{"formula": "MoSi2C3", "sg": "Imm2", "case": "(010) face, 14.4 Å film", "xc": "PBE", "work function [eV]": 5.1}
{"formula": "SnHgSeTe", "sg": "R3m", "case": "sheet, 2 layers", "xc": "LDA", "density of states within about 0.2 eV of the Fermi level [states/eV per atom]": 0.161}
{"formula": "Hf2S", "sg": "P63/mmc", "case": "Cl substituting for S, 1 in 8", "xc": "PET-OMat-S (machine-learned potential)", "substitution energy [eV]": 1.5}
{"formula": "SnSSe", "sg": "Pmn2_1", "case": "sheet, 2 layers", "xc": "HSE06", "calculated smallest direct gap [eV]": 1.720}